First-principles data

elementary step RhF4* → RhF3* + F* on the Si-terminated (011) surface of MnP-type RhSi (axes b < a < c)
functional: optB88-vdW//rev-vdW-DF2
remark: the same calculation in rev-vdW-DF2 missed its lab check; the saddle is mainly another motion than the bond's breaking; further bonds break past the saddle
activation barrier from the adsorbed reactant: 0.03 eV